First-principles data

aqueous [Co(C$_2$H$_4$NO$_2$)$_2$(H$_2$O)$_2$]⁺ ion, octahedral, singlet, ligand bound by 2 amine N and 2 carboxyl O; ligand, in any protonation state: glycinate by B3LYP-D4/C-PCM with no outer waters → distance from the Co center to the coordinated carboxyl oxygen 1.872 Å, Co-N(amino) bond length 1.950 Å, Co–O$_w$ bond distance 1.966 Å